DFT results

hybrid DFT (HSE06) run on V_N–F pair near the Al₂SiO₅/GaN(0001) heterointerface, Ga-face GaN(0001)/Al₂SiO₅, interface no. 1, 1.5 Å on the GaN side (remark: one site in one model; the defect moves or rebonds away from this site; not checked against measurements) finished: binding energy (positive if bound) relative to a free F atom (charge +1 before and after) = 3.41 eV
hybrid DFT (HSE06) run on O vacancy–F complex in the interface region of SiO₂ on Si(001), model no. 3, depth in a-SiO₂ = 0.4 Å, relative to interface 1 (remark: one site in one model; not checked against measurements) finished: binding energy (positive if bound) relative to a free F atom (charge +1 before and after) = 7.44 eV, binding energy (positive if bound) relative to a free F atom (Fermi level at the VBM of Si) = 4.89 eV
DFT (r2SCAN) run on an N vacancy with added F near the interface of SiO2 on the polar faces of GaN, 1.3 Å into the GaN from interface 1, the Ga face, (0001), of GaN against SiO2 (remark: one site in one model; the defect moves or rebonds away from this site; includes a wider rearrangement of the stack; its rebonding leaves an atom further out short of a bond; not checked against measurements) finished: binding energy (positive if bound) relative to a free F atom (charge +2 before and after) = 4.66 eV
r2SCAN+rVV10 run on F at an N vacancy near the interface of hexagonal BN with monolayer MoS₂, 1.8 Å into the h-BN from interface 1 (remark: one site in one model; includes a wider rearrangement of the stack; not checked against measurements) finished: binding energy (positive if bound) relative to a free F atom (charge +1 before and after) = 4.08 eV, binding energy (positive if bound) relative to a free F atom (Fermi level at the VBM of monolayer MoS2) = 5.53 eV, binding energy (positive if bound) relative to a free F atom (Fermi level at mid-gap of monolayer MoS2) = 4.67 eV
DFT (r2SCAN) run on V_N–F pair near the HfO₂/GaN(0001) heterointerface, Ga-face GaN(0001)/HfO₂, interface no. 1, 1.5 Å on the GaN side (remark: one site in one model; includes a wider rearrangement of the stack; its depth differs with its charge; not checked against measurements) finished: binding energy (positive if bound) relative to a free F atom (charge 0 before and after) = 5.44 eV
HISS run on V_O–F pair near the Al₂O₃/GaN(0001) heterointerface, amorphous Al₂O₃ on GaN(0001) (Ga face), interface no. 1, 1.1 Å from the interface into the Al₂O₃ (remark: one site in one model; not checked against measurements) finished: binding energy (positive if bound) relative to a free F atom (charge 0 before and after) = 5.58 eV
HISS run on C substituting for O, with F added, near the a-SiO₂/a-InGaZnO₄ interface, depth in a-InGaZnO₄ = 4.0 Å, relative to interface 1 (remark: one site in one model; includes a wider rearrangement of the stack; an unsure charge correction; not checked against measurements) finished: binding energy (positive if bound) relative to a free F atom (charge +5 before and after) = 6.96 eV, binding energy (positive if bound) relative to a free F atom (Fermi level at the VBM of amorphous InGaZnO4) = 1.35 eV, binding energy (positive if bound) relative to a free F atom (Fermi level at mid-gap of amorphous InGaZnO4) = 3.12 eV, binding energy (positive if bound) relative to a free F atom (Fermi level at the CBM of amorphous InGaZnO4) = 4.16 eV
hybrid DFT (HSE06) run on an O vacancy with added F near the interface of amorphous HfO2 on amorphous SiO2, 5.5 Å into the amorphous SiO2 from interface 1 (remark: one site in one model; not checked against measurements) finished: binding energy (positive if bound) relative to a free F atom (charge +1 before and after) = 6.27 eV, binding energy (positive if bound) relative to a free F atom (charge 0 before and after) = 2.52 eV, binding energy (positive if bound) relative to a free F atom (Fermi level at the VBM of amorphous HfO2) = 4.25 eV, binding energy (positive if bound) relative to a free F atom (Fermi level at mid-gap of amorphous HfO2) = 4.26 eV, binding energy (positive if bound) relative to a free F atom (Fermi level at the CBM of amorphous HfO2) = 4.44 eV
hybrid DFT (HSE06) run on Sn substituting for In, with F added, near the a-HfO₂/a-In₂O₃ interface, depth in a-In₂O₃ = 0.3 Å, relative to interface 1 (remark: one site in one model; its depth differs with its charge; not checked against measurements) finished: binding energy (positive if bound) relative to a free F atom (Fermi level at the CBM of amorphous In2O3) = 3.30 eV
DFT (r2SCAN) run on V_O–F complex near the a-La₂O₃/a-SiO₂ interface, depth in a-La₂O₃ = 6.1 Å, relative to interface 1 (remark: one site in one model; includes a wider rearrangement of the stack; not checked against measurements) finished: binding energy (positive if bound) relative to a free F atom (charge +1 before and after) = 7.18 eV, binding energy (positive if bound) relative to a free F atom (Fermi level at the CBM of amorphous La2O3) = 6.12 eV
DFT (r2SCAN) run on arsenic dangling bond with three Ga neighbours plus an added F atom, near the interface of a HfO₂ on GaAs(110) stack, lower GaAs (110) face against HfO₂, interface 2, 1.1 Å into GaAs (remark: one site in one model; the site was built around H, so may be tight; a lower structure may be missing; the passivant also bonds to other atoms; a nearby site is lower; a lower state of another sort isn't counted; not checked against measurements) finished: binding energy (positive if bound) relative to a free F atom (charge 0 before and after) = 3.23 eV
HISS run on a Si dangling bond (backed by two Si and one O) with added F near the interface of HfO2/SiO2 on Si(001) (model 2), 0.6 Å into the Si from interface 1, the upper (001) face of Si against SiO2 (remark: one site in one model; the site was built around H, so may be tight; a lower structure may be missing; not checked against measurements) finished: binding energy (positive if bound) relative to a free F atom (charge 0 before and after) = 6.35 eV, binding energy (positive if bound) relative to a free F atom (Fermi level at the VBM of Si) = 5.99 eV, binding energy (positive if bound) relative to a free F atom (Fermi level at mid-gap of Si) = 6.35 eV, binding energy (positive if bound) relative to a free F atom (Fermi level at the CBM of Si) = 6.35 eV
hybrid DFT (HSE06) run on Ge dangling bond backed by Si_2Ge, with added F, in the interface region of SiO₂ on a strain-relaxed Si₀.₅Ge₀.₅(001) substrate, 0.6 Å deep in Si₀.₅Ge₀.₅, measured from interface 2 (remark: one site in one model; the site was built around H, so may be tight; a lower structure may be missing; not checked against measurements) finished: binding energy (positive if bound) relative to a free F atom (charge 0 before and after) = 4.59 eV, binding energy (positive if bound) relative to a free F atom (Fermi level at the VBM of Si0.5Ge0.5) = 4.59 eV, binding energy (positive if bound) relative to a free F atom (Fermi level at mid-gap of Si0.5Ge0.5) = 4.59 eV, binding energy (positive if bound) relative to a free F atom (Fermi level at the CBM of Si0.5Ge0.5) = 4.15 eV
DFT (r2SCAN) run on C on Si's site with added F near the interface of nitrided SiO2 on the polar faces of 4H-SiC, 3.2 Å into 4H-SiC from interface 1, Si face (0001) of 4H-SiC against nitrided SiO₂ (remark: one site in one model; not checked against measurements) finished: binding energy (positive if bound) relative to a free F atom (charge 0 before and after) = 1.97 eV, binding energy (positive if bound) relative to a free F atom (charge -1 before and after) = 2.05 eV, binding energy (positive if bound) relative to a free F atom (Fermi level at mid-gap of 4H-SiC) = 1.97 eV, binding energy (positive if bound) relative to a free F atom (Fermi level at the CBM of 4H-SiC) = 2.05 eV
HISS run on O vacancy with added F near the interface of amorphous Al₂O₃ on SnO(001), 2.7 Å deep in SnO, measured from interface 1 (remark: one site in one model; includes a wider rearrangement of the stack; a lower state of another sort isn't counted; not checked against measurements) finished: binding energy (positive if bound) relative to a free F atom (Fermi level at the VBM of SnO) = 3.03 eV, binding energy (positive if bound) relative to a free F atom (Fermi level at mid-gap of SnO) = 3.23 eV, binding energy (positive if bound) relative to a free F atom (Fermi level at the CBM of SnO) = 3.43 eV
HISS run on a Ge dangling bond (backed by three Ge) with added F near the interface of GeO2 on Ge(001) (model 2), 2.3 Å into the Ge from interface 1 (remark: one site in one model; the site was built around H, so may be tight; a lower structure may be missing; not checked against measurements) finished: binding energy (positive if bound) relative to a free F atom (charge 0 before and after) = 4.75 eV, binding energy (positive if bound) relative to a free F atom (Fermi level at the VBM of Ge) = 4.75 eV, binding energy (positive if bound) relative to a free F atom (Fermi level at mid-gap of Ge) = 4.55 eV, binding energy (positive if bound) relative to a free F atom (Fermi level at the CBM of Ge) = 4.08 eV
HISS run on an O vacancy with added F near the interface of orthorhombic Hf0.5Zr0.5O2(100) on amorphous SiO2, 1.8 Å into the orthorhombic Hf0.5Zr0.5O2 from interface 1 (remark: one site in one model; not checked against measurements) finished: binding energy (positive if bound) relative to a free F atom (charge +1 before and after) = 7.12 eV, binding energy (positive if bound) relative to a free F atom (charge 0 before and after) = 6.11 eV, binding energy (positive if bound) relative to a free F atom (charge -1 before and after) = 5.58 eV, binding energy (positive if bound) relative to a free F atom (Fermi level at the CBM of orthorhombic Hf0.5Zr0.5O2) = 5.05 eV
hybrid DFT (HSE06) run on V_O–F complex near the a-HfO₂/a-Al₂O₃ interface, depth in a-HfO₂ = 1.9 Å, relative to interface 1 (remark: one site in one model; a nearby site is lower; a lower state of another sort isn't counted; not checked against measurements) finished: binding energy (positive if bound) relative to a free F atom (charge +1 before and after) = 7.02 eV
DFT (r2SCAN) run on an N vacancy with added F near the interface of pseudomorphic Al0.25Ga0.75N on GaN(0001), 1.0 Å into the Al0.25Ga0.75N from interface 1, the Ga face, (0001), of GaN against Al0.25Ga0.75N (remark: one site in one model; not checked against measurements) finished: binding energy (positive if bound) relative to a free F atom (charge +2 before and after) = 6.45 eV, binding energy (positive if bound) relative to a free F atom (charge +1 before and after) = 4.00 eV, binding energy (positive if bound) relative to a free F atom (charge 0 before and after) = 4.50 eV, binding energy (positive if bound) relative to a free F atom (Fermi level at the VBM of GaN) = 6.35 eV, binding energy (positive if bound) relative to a free F atom (Fermi level at mid-gap of GaN) = 5.17 eV, binding energy (positive if bound) relative to a free F atom (Fermi level at the CBM of GaN) = 4.39 eV
DFT (r2SCAN) run on V_O–F pair near the amorphous Al₂O₃/β-Ga₂O₃(2̄01) heterointerface, 6.0 Å into β-Ga₂O₃ from interface 1 (remark: one site in one model; not checked against measurements) finished: binding energy (positive if bound) relative to a free F atom (charge +1 before and after) = 6.54 eV, binding energy (positive if bound) relative to a free F atom (Fermi level at the VBM of β-Ga2O3) = 3.96 eV, binding energy (positive if bound) relative to a free F atom (Fermi level at mid-gap of β-Ga2O3) = 5.47 eV, binding energy (positive if bound) relative to a free F atom (Fermi level at the CBM of β-Ga2O3) = 5.50 eV
DFT (r2SCAN) run on V_O–F pair near the amorphous SiO₂/β-Ga₂O₃(2̄01) heterointerface, 1.0 Å into β-Ga₂O₃ from interface 1 (remark: one site in one model; not checked against measurements) finished: binding energy (positive if bound) relative to a free F atom (charge +1 before and after) = 6.43 eV, binding energy (positive if bound) relative to a free F atom (charge 0 before and after) = 4.66 eV, binding energy (positive if bound) relative to a free F atom (Fermi level at the VBM of β-Ga2O3) = 4.75 eV, binding energy (positive if bound) relative to a free F atom (Fermi level at mid-gap of β-Ga2O3) = 6.26 eV, binding energy (positive if bound) relative to a free F atom (Fermi level at the CBM of β-Ga2O3) = 4.81 eV
HISS run on V_P + F near the Al₂O₃/InP(001) interface with In termination, d = 2.0 Å into InP, measured from interface 1 (Al₂O₃ on the upper, cation-terminated (001) face of InP) (remark: one site in one model; includes a wider rearrangement of the stack; not checked against measurements) finished: binding energy (positive if bound) relative to a free F atom (charge -1 before and after) = 4.70 eV